{"compound": "ZrTi3Si8 (zirconium titanium silicide)", "space_group": "Amm2, #38", "system": "Ge_Si (next to 2 Si and 4 Ti), 12.5% Ge", "method": "DFT-PBEsol", "DOS within ~0.4 eV of E_F [states/eV per atom]": 0.291}